DFT results

* silicon replacing aluminum at a Σ9 (221)/[1-10] symmetrical tilt grain boundary in NiAl with the CsCl structure, 1.35 solute atoms/nm²: PBEsol + Landauer transport (remark: the same calculation in r2SCAN missed its lab check on pure metals' clean boundaries; a lower structure may exist; may not be converged) solute-induced increase in specific grain boundary resistance -0.050 fΩ m², RA 1.01 fΩ m², mean electron reflectivity 51.9 %, Landauer conductance per unit cross-sectional area 0.5120 ×10¹⁵ S/m²
* clean Rh(111) surface, F atom (bonded to 3 Rh of the surface) of adsorbed atomic F, surface concentration Γ = 1.01 nm⁻²: r2SCAN+rVV10 shortest adsorbate–surface F–Rh distance 2.21 Å, longest F–Rh(surf) bond length 2.22 Å, height above the topmost non-hydrogen atom of the adsorbate-free surface 1.6 Å
* R3m InGaZnO4 with 25% of the Ga atoms replaced by Tl (3.1×10²¹ cm⁻³), layered Ga/Zn ordering, periodically repeated neutral impurities, r2SCAN lattice of the pure host crystal, spin-orbit coupling not included: HSE06 on r2SCAN geometries (remark: this method missed its lab check) computed doped-minus-undoped band gap difference using the host-like band edges -0.366 eV
* LuNiBC (P4/nmm, No. 129), geometry optimized at the r²SCAN level: r2SCAN with spin–orbit coupling + Boltzmann transport with a constant mean free path (remark: not checked against measurements) three-axis average of the transverse orbital MR at a field-mean free path product of 100 T nm 0.59 %, three-axis average of the transverse orbital MR at a field-mean free path product of 1000 T nm 19 %, longitudinal Lorentz-force magnetoresistance Δρ/ρ_0 (three-axis mean, B × mean free path = 100 T nm) 0.16 %, longitudinal Lorentz-force magnetoresistance Δρ/ρ_0 (three-axis mean, B × mean free path = 1000 T nm) 3.4 %
* alpha-cristobalite SiO2 (101) surface bearing 4.9 F per square nanometre, top Si atom (originally bonded to 3 O and 1 F) carrying 1 OCH3 (the surface has 1 F fewer), 1.63 nm² slab cell: r2SCAN+rVV10 Bader charge of the Si atom 3.35 e, total Bader charge on the ligands -0.81 e, outward shift of the Si atom 0.04 Å, minimum Si-surface bond length 1.62 Å, residual coordination number of the Si atom to the surface 3
* amorphous 2:1:2 indium-gallium-zinc oxide, Ga atom (bonded to 4 O; 2.35 Å from the defect) at interstitial H (charge +1; as a hydroxyl; nearest metals Ga at 2.3 Å, Ga at 2.3 Å, Zn at 2.7 Å, In at 2.8 Å and Zn at 3.0 Å): LAK on r2SCAN geometries (remark: such values missed their lab check; a learned potential made the glass; the sign means little, as η is near 1) quadrupole interaction constant C_Q of the ⁷¹Ga nucleus -14.8 MHz
* wurtzite GaN co-doped with Li (12.5% of cation sites) and P (12.5% of cation sites), zero stress, one Ga36Li6P6N48 special quasirandom structure (SQS): r2SCAN meta-GGA (remark: not checked against measurements) cell length a 3.159 Å, cell length c 5.164 Å
* H impurity at the Sigma 3 (111) symmetric tilt boundary about [1-10] in bcc W, one impurity atom per 0.70 nm²: DFT (PBEsol) (remark: the same calculation in r2SCAN missed its lab check) energy change on moving the solute from an interstitial site in bulk W to the most stable segregation site -1.21 eV
* clean silicon (001) 2×1 surface under an equibiaxial in-plane strain of +3.0%, reaction As (second layer) + Si (top layer) → As (top layer) + Si (second layer) (direct exchange between the top two layers; the two bonded atoms swap places directly, with no adatom or vacancy to help), in-plane supercell area 2.51 nm²: r2SCAN+rVV10 (remark: not checked against measurements; a bare dimer is flat rather than buckled in some state; a structure isn't fully relaxed; its electronic state is in doubt; on this stretched face a flat dimer may be lower) net energy change on reaction, ΔE -0.90 eV
* beta-silicon nitride (P6_3/m, No. 176), O_{N}, +1 charged defects on the threefold-axis N site (2c), 1×10^20 per cm³, phonon scattering by free carriers not included, mean over crystal directions: HSE06 (partly with r2SCAN force constants) + T-matrix and Boltzmann transport (remark: the same calculation in r2SCAN missed its lab check on dopants that give free carriers; the defect's scattering is probably a little low; this method makes the pure crystal's conductivity far too high) phonon thermal conductivity at 300 K with defect-induced force-constant changes but no mass difference 187 W/(m K)
* RuO3* → RuO2* + O* on Ru(0001) already carrying 5.9 × 10¹⁴ N adatoms/cm², slab cell with a surface area of 1.02 nm²: harmonic transition-state theory on rev-vdW-DF2 (remark: this method missed its lab check on clean surfaces' barriers) log10 of the forward rate coefficient in s⁻¹ at 200 °C 10.9, log10 of the forward rate coefficient in s⁻¹ at 300 °C 11.2, log10 of the forward rate coefficient in s⁻¹ at 400 °C 11.5, log10(k_rev/s⁻¹) at 300 °C, per site at unit coverages 7.7
* In-doped anatase TiO2 with 1 In on the Ti sublattice and 1 H at interstitial sites per 8 f.u., lowest-energy configuration found, relaxed at zero stress, space group Cm, ideal anatase axes a ≤ b, single domain, clamped, 0 K: DFT (PBEsol) (remark: the same calculation in r2SCAN+rVV10 missed its lab check) relative permittivity ε_r in the a direction from the D–E chord between ±1 MV/cm 74.9, polarization change ΔP along a under 1 MV/cm applied in the dielectrically stiffer sense 6.53 μC/cm², a-axis stored energy density U at 1 MV/cm for the stiffer polarity 3.15 J/cm³, polarization change ΔP along a under 1 MV/cm applied in the dielectrically softer sense 6.56 μC/cm², energy stored per unit volume at 1 MV/cm along a, in the more easily polarised sense 3.13 J/cm³
* 4H-SiC (P63mc), Ni on Si's site, on the 2b site with 4 C neighbours at a mean 1.89 Å: DD-RSH-CAM (remark: this method missed its lab check on levels) zero-phonon energy for hole capture at a centre of charge -2 1.94 eV, relaxation energy E_rel (hole capture, initial charge -2) 0.38 eV, mean phonon energy of the q → q + 1 hole-capture transition with q = -2 89 meV, HR factor S, lower limit (h⁺ capture, charge state -2) 4.2, classical NMP hole-capture barrier (initial charge state -2) 1.63 eV, peak photon energy emitted if hole capture by the -2 charge state is radiative 1.56 eV
* amorphous 5:1:3 indium-gallium-zinc oxide, O atom (bonded to 3 In and 1 Zn; 3.27 Å from the defect) at interstitial H (charge -1; as H on metal; nearest metals Zn at 1.7 Å, In at 2.0 Å, In at 3.0 Å, Zn at 3.1 Å and In at 3.5 Å): r2SCAN meta-GGA (remark: not checked against measurements; a learned potential made the glass; usually not the lowest form at this charge; without the cell's charged background, about 0.2 eV higher per unit of positive charge; with the core hole its sign may differ) initial-state contribution to the O 1s binding energy shift from the average over O atoms in the defect-free film -0.47 eV, ΔE_B(O 1s, initial state) with respect to the same site in the defect-free cell -0.09 eV
* substitutional N on the O site in amorphous In-Ga-O (In:Ga = 3:1), parent site O, CN = 4: Ga 1.91 Å, In 2.20 Å, In 2.21 Å, In 2.33 Å, Fermi level: CBM, references: ½N2, ½O2: r2SCAN meta-GGA (remark: a learned potential made the glass; not checked against measurements, and a related check on crystals missed; a single hole may be bound too weakly; one site in one model) ΔE_f (charge 0) 4.92 eV
* I/Al(111) with 10.9 I atoms nm⁻² adsorbed on the originally clean surface, reaction HI(g) → I(surface) + 1/2 H2(g), 0.83 nm² slab cell: rev-vdW-DF2//r2SCAN+rVV10 (remark: r2SCAN+rVV10 missed its lab check; a rebuilt layer, which a real surface needn't reach) mean ΔE_rxn from zero up to this coverage -1.17 eV
* the gas-phase ion-pair formation e⁻ + S(O)H2 → H2S⁺ + O⁻ + e⁻: CCSD(T)//ωB97X-D3(BJ) (remark: not checked against measurements) thermochemical onset at 0 K 11.68 eV
* amorphous HfO2 with 6.7 OH per nm², reaction O-H* + PH2(tBu) → O-PH(tBu)* + H2 (PH2(tBu) = (tert-butyl)phosphine), 1.19 nm² cell, gas at 10 Pa: transition-state theory on optB88-vdW//r2SCAN+rVV10 (remark: r2SCAN+rVV10 missed its lab check on sticking probabilities; one patch of a glass that a learned potential made; other bonds change too; with estimated vibrations) log10 of the site-normalised net rate (s⁻¹) at 150 °C, parallel reactions not considered -15.1, log10 of the site-normalised net rate (s⁻¹) at 250 °C, parallel reactions not considered -12.4, log10 of the site-normalised net rate (s⁻¹) at 350 °C, parallel reactions not considered -10.6, log10 of the site-normalised net rate (s⁻¹) at 450 °C, parallel reactions not considered -9.3
* the gas-phase dissociative electron attachment e⁻ + GeCl(OMe) → GeCl + OCH3⁻: CCSD(T)//ωB97X-D3(BJ) (remark: not checked against measurements) thermochemical onset at 0 K 2.46 eV
* R3m InGaZnO4 with 25% of the Zn atoms replaced by Sc (3.1×10²¹ cm⁻³), layered Ga/Zn ordering, periodically repeated neutral impurities, r2SCAN lattice of the pure host crystal, spin-orbit coupling not included: r2SCAN meta-GGA (remark: not checked against measurements) ε_F − ε_c 1.921 eV
* IGZO (InGaZnO4) (P2/m, No. 10), S_{O}, Ga and Zn ordered in rows, charge +1, spin 1/2, on the O site with 2 Ga and 2 Zn at a mean 2.03 Å, about Cs symmetry, nucleus: S with 2 Ga at 2.25 Å and 2 Zn at 2.27 to 2.46 Å, part of the defect and with the most spin: DD-PBE0 on HSE06 geometries (remark: this charge is never the stable one) ³³S nuclear quadrupole coupling constant -27.4 MHz, net unpaired spin inside the atomic Voronoi polyhedron 0.570 electrons
* gas-phase reaction ZnH(vinyl) → ZnH + vinyl: CCSD(T)//PBE0-D3(BJ) (remark: not checked against measurements) BDE at 298 K 352.5 kJ mol⁻¹
* the aqueous oxidation of the Si-H bond of Si(AsH2)(SiH3)(OH)-H (a cluster model of silicon with arsenic) by H2O2, 3 further explicit waters, etchant at 1 mol/L, multistep oxidation: PBE0-D3(BJ)/SMD//B3LYP-D4 (remark: this method missed its lab check) ΔG‡(25 °C, largest rise from reactants or any earlier minimum) 105.5 kJ mol⁻¹, log10(k_Eyring/s⁻¹) per bond at 25 °C with 1 mol/L etchant -5.7
* NF3 on clean CoSi2(111) with a Si-Co-Si trilayer termination, coverage 0.91 per nm², reacted: split into N (on Co and Si) and 3 × F (on Si), 3 F-N bonds opened: rev-vdW-DF2 (remark: not checked against measurements; other products may be lower) reactive chemisorption energy, gas-phase reference (negative = exothermic) -10.27 eV
* boron nitride (BN) (P6_3mc, No. 186), Holt-type inversion domain boundary on (10-10): PBEsol on r2SCAN geometries (remark: not checked against measurements) fault energy per unit area 5222 mJ/m²
* SiO2/GaN (polar faces), O atom (bonded to 1 H at 1.03 Å, 1 Si at 1.65 Å and 1 Ga at 1.94 Å; bonded to the added H; 1.8 Å into the amorphous SiO2 from the interface at the N face (000-1) of GaN) at interstitial H (charge +1; 2.4 Å into the amorphous SiO2 from the interface at the N face (000-1) of GaN) in a stack: PBEsol ΔSCF on HSE06 geometries (remark: atoms' shifts narrowly missed their lab check; one small model of the interface) E_B − ⟨E_B⟩ for O 1s (average taken inside the amorphous SiO2 without the defect) 1.60 eV, O 1s ΔBE (initial-state part, ref. mean BE inside a-SiO2 without the defect) 2.13 eV, final-state shift ΔE_FS(O 1s) vs. the mean line inside a-SiO2 without the defect -0.53 eV
* pristine (100) surface of TiN, butanal adsorbed, in-plane cell area 1.16 nm²: transition-state theory on optB88-vdW//r2SCAN+rVV10 (remark: not checked against measurements) Arrhenius activation energy of molecular desorption at 250 °C 1.33 eV, lg(k_des/s⁻¹), molecular desorption, T = 150 °C 2.8, lg(k_des/s⁻¹), molecular desorption, T = 250 °C 5.8, lg(k_des/s⁻¹), molecular desorption, T = 350 °C 7.9, lg(k_des/s⁻¹), molecular desorption, T = 450 °C 9.3
* the gas-phase dissociation CaI → Ca + I: r2SCAN-D4//ωB97X-D3(BJ) (remark: not checked against measurements) bond dissociation energy at 0 K 3.19 eV
* gadolinium-doped wurtzite Al0.67Sc0.33N (8.33% of cation sites), zero stress, one Al28Sc16Gd4N48 special quasirandom structure (SQS): r2SCAN meta-GGA √(C_33^D/ρ) 7.95 km/s
* fcc lanthanum (Fm-3m, No. 225), geometry optimized at the r²SCAN level: r2SCAN with spin–orbit coupling (remark: the structure isn't fully relaxed; the lattice has imaginary phonons at 295 K in one or more functionals) ⟨v_F⟩ 4.77 ×10⁵ m/s
* gas-phase reaction SiMe3(OMe) → SiMe3 + OMe: a collision-limit estimate on CCSD(T)//PBE0-D3(BJ) (remark: not checked against measurements) log10(k∞,max/s⁻¹) at 200 °C -35.9, log10(k∞,max/s⁻¹) at 300 °C -26.4, log10(k∞,max/s⁻¹) at 400 °C -19.7
* gas-phase EI fragmentation pathway TaF2(OH) + e⁻ → TaF(OH) + F⁺ + 2e⁻: PBE0-D3(BJ)//ωB97X-D3(BJ) (remark: not checked against measurements; a ground state's spin is unsure) thermochemical onset at 0 K 23.80 eV